GGA-PBEsol run on cubic GaZn3Ni4Mn4Nb4 in P-43m finished: formation energy from the elements = -0.09 eV/atom
GGA-PBEsol run on monoclinic intermetallic ZrV6Mn2 in C2/m finished: B0 = 195 GPa
HSE run on NaLuRhSb in P-42m (remark: doubtful: it includes the strain energy of another functional's geometry) finished: ΔE relative to the F-43m configuration = 152.9 meV atom⁻¹
r²SCAN run on AgGaO2 in Pna21, +1.8% shear strain between [001] and [010] finished: calculated electronic band gap = 0.63 eV [measured: unstrained AgGaO2 (β, Pna21): band gap 2.1 eV]
mBEEF run on orthorhombic nickel tin antimonide Ni2SnSb in Amm2 (remark: doubtful: it includes the strain energy of another functional's geometry) finished: formation energy from the elements = -0.21 eV/atom
r²SCAN run on Y4CoNi3Sn2 in Cm, -1.5% biaxial strain in the (010) plane finished: average DOS within approximately ±0.2 eV of the Fermi level = 0.672 states/eV per atom, energy relative to the unstrained structure = 4.102 meV atom⁻¹, ⟨σ∥⟩ (tension positive) = -2.198 GPa
r2SCAN+D3(BJ) run on trigonal Mo3TaS7Te in P3m1, +4.5% shear strain between [11-20] and [1-100] finished: average DOS within approximately ±0.4 eV of the Fermi level = 0.220 states/eV per atom, energy relative to the unstrained structure = 9.405 meV atom⁻¹, shear stress σs = 3.492 GPa
GGA-PBEsol run on rhombohedral magnesium germanide MgGe2 in R-3m finished: elastic stiffness coefficient c13 = 36.62 GPa, elastic stiffness coefficient c33 = 87.67 GPa, elastic stiffness coefficient c44 = 23.55 GPa, Voigt-Reuss-Hill Poisson ratio ν_VRH = 0.282, longitudinal sound velocity vl (polycrystalline) = 4.550 km s⁻¹, isotropic aggregate VS = 2.507 km s⁻¹
HSE run on delafossite InCuO2, +1.12% shear strain between [0001] and [11-20] (remark: doubtful) finished: hole eff. mass (directional harmonic avg.) = 2.367 m₀
SevenNet-0 (machine-learned potential) run on tetragonal iron cobalt silicide FeCo2Si in P4/mmm (remark: doubtful: it relaxed to a cell whose proportions differ from the given one's by over 8%; without LO-TO splitting) finished: maximum zone-center phonon frequency (no LO-TO splitting) = 330 cm⁻¹
GGA-PBEsol run on tetragonal CrLaCl2F4 in I4/mmm, no spin finished: energy relative to the FM-initialized state = 1892 meV per Cr atom
HSE run on rhombohedral sodium chloride NaCl3 in R-3m, +1% uniaxial strain along [1-100], other dimensions held finished: calculated Eg (direct) = 3.952 eV
r²SCAN run on trigonal molybdenum silicide Mo2Si in P-31m, +1.5% biaxial strain in the (0001) plane, other dimensions held finished: mean distance to the closest neighbouring atom = 2.416 Å, minimum distance from Si to its nearest neighbors = 2.490 Å, d_max from Si to its first coordination shell = 2.515 Å
HSEsol run on TaNbAu8 in P4/m finished: calculated electronic band gap = 0.00 eV
HSE run on tetragonal AlGaRh2Fe2Ti2 in P-4m2 finished: calculated Eg (direct) = 1.128 eV, hole eff. mass (directional harmonic avg.) = 0.371 m₀
LDA run on monoclinic scandium lead tantalum oxide ScPb2TaO6 in P2_1/c (remark: doubtful: it includes the strain energy of another functional's geometry) finished: energy relative to the Fm-3m phase = -27.96 meV atom⁻¹
GGA-PBEsol run on triclinic indium hafnium tungsten oxide In4Hf2WO12 in P1 finished: formation energy from the elements = -2.24 eV/atom
r2SCAN+D3(BJ)-ATM run on rhombohedral Al7PAs4Sb2 in R3m finished: calculated Eg (direct) = 1.010 eV
PBEsol+SOC run on hexagonal intermetallic ScTiZr6 in P-6m2 finished: average DOS within approximately ±0.2 eV of the Fermi level = 0.847 states/eV per atom
PET-MAD-S 1.6 (machine-learned potential) run on KIF6 in R-3m finished: formation energy from the elements = -1.99 eV/atom
evGW@r2SCAN run on rhombohedral GaCdPSe in R3m finished: calculated electronic band gap = 1.80 eV
GGA-PBEsol run on trigonal zirconium titanium indium carbide Zr3TiIn2C2 in P3m1 finished: average DOS within approximately ±0.2 eV of the Fermi level = 0.291 states/eV per atom, G_VRH = 91.01 GPa, Young's modulus E in the Hill approximation = 221.3 GPa, elastic stiffness coefficient c11 = 269.4 GPa, elastic stiffness coefficient c12 = 67.95 GPa, elastic stiffness coefficient c13 = 64.53 GPa
LDA run on monoclinic sodium chromium hydride Na3CrH6 in C2/m, -0.5% biaxial strain in the (001) plane finished: magnetic moment per atom = 0.30 μB per atom
r²SCAN run on tetragonal lanthanum vanadium oxide La3V2O7 in I4/mmm (remark: not the ground state) finished: mass density = 6.722 g/cc, mean distance to the closest neighbouring atom = 2.122 Å, lattice constant a = 3.911 Å, lattice constant c = 20.37 Å, average distance from the V site to its 6 nearest neighbors = 1.994 Å